[r2SCAN] Ca2VH6 (#225): ΔE to next VB (same spin) = 0.00 eV